DFT results

amorphous InGaZnO4 (cooled at 3 K/ps), O atom (bonded to 3 In and 1 Ga; 2.95 Å from the defect) at an O vacancy holding one H (charge -1; as H on metal; the missing O was bonded to 2 Ga and 2 Zn; nearest metals Zn at 1.3 Å, Zn at 1.6 Å, Ga at 2.3 Å, In at 2.8 Å and Ga at 3.2 Å)
functional: LAK on r²SCAN geometries
remark: such values missed their lab check; a learned potential made the glass; it may ionize in a larger cell; metals trap two of the electrons, and in HSE06 such forms are almost never as stable as charge +1
C_Q (e²qQ/h) of ¹⁷O: -2.42 MHz